Computed values

GGA-PBEsol run on In3AlP4 (Pmmm) finished: DOS near E_F (about ±0.2 eV) = 0.319 states/eV per atom
rSCAN run on Hf2VCN2 (Imm2) (remark: not the ground state; doubtful) finished: DOS near E_F (about ±0.2 eV) = 0.481 states/eV per atom
GGA-PBEsol run on CoCu2Ti (P4mm) (remark: doubtful) finished: DOS near E_F (about ±0.2 eV) = 0.564 states/eV per atom
GGA-PBEsol run on HgCePd (P6̄2m) finished: DOS near E_F (about ±0.2 eV) = 2.623 states/eV per atom, spin polarization near the Fermi level = 50.37 %, max. atomic spin moment m_s = 0.390 Bohr magnetons
GGA-PBEsol run on Si₄C₃Ge (Pm) finished: DOS near E_F (about ±0.2 eV) = 0.130 states/eV per atom
r²SCAN run on GdRh₂ (Fd3̄m) finished: DOS near E_F (about ±0.2 eV) = 0.515 states/eV per atom, spin polarization near the Fermi level = 6.01 %, max. atomic spin moment m_s = 6.856 Bohr magnetons
LAK run on Y₂GaIn₂As (Amm2), external pressure of 0.5 GPa finished: DOS near E_F (about ±0.2 eV) = 0.291 states/eV per atom
r2SCAN+SOC run on ZrWSiN (R3m), external pressure of 10 GPa finished: DOS near E_F (about ±0.2 eV) = 0.539 states/eV per atom, average Fermi velocity = 3.860 10⁵ m/s
r2SCAN+SOC run on Cu₆Ir₃Pt (P6̄m2), (0001) plane strained biaxially by +2.4% finished: DOS near E_F (about ±0.2 eV) = 0.881 states/eV per atom
GGA-PBE run on WCrN (P4/nmm), -1% strain applied along the [110] axis finished: DOS near E_F (about ±0.2 eV) = 0.521 states/eV per atom, energy relative to the unstrained structure = 2.091 meV atom⁻¹, uniaxial stress (tension positive) = -6.178 GPa
GGA-PBE run on PdNi₃ (Fm3̄m), external pressure of 3 GPa finished: DOS near E_F (about ±0.2 eV) = 1.514 states/eV per atom, average Fermi velocity = 2.484 10⁵ m/s, spin polarization near the Fermi level = -64.40 %, max. atomic spin moment m_s = 0.653 Bohr magnetons
vdW-DF2 run on Au₈S (F4̄3m), external pressure of 4 GPa finished: DOS near E_F (about ±0.2 eV) = 0.128 states/eV per atom
PBEsol+U run on BaLaFe₂O₆ (R32) finished: DOS near E_F (about ±0.2 eV) = 0.106 states/eV per atom, spin polarization near the Fermi level = 99.69 %, max. atomic spin moment m_s = 3.653 Bohr magnetons
WC run on TiSSe, free-standing 2D crystal finished: DOS near E_F (about ±0.2 eV) = 0.239 states/eV per atom
WC run on ordered Nb₀.₅Ta₀.₅Ga₃ (C2/m) finished: DOS near E_F (about ±0.2 eV) = 0.172 states/eV per atom
GGA-PBE run on Hf₂ZrCN₂ (P3m1) finished: DOS near E_F (about ±0.2 eV) = 0.278 states/eV per atom, isotropically averaged Drude plasma energy = 6.695 eV, ab-plane unscreened plasma frequency = 6.954 eV, Drude plasma frequency for light polarized along c = 6.144 eV, direction-averaged ρλ = 9.553 10⁻¹⁶ Ω m², ρλ figure of merit for basal-plane transport = 8.893 10⁻¹⁶ Ω m²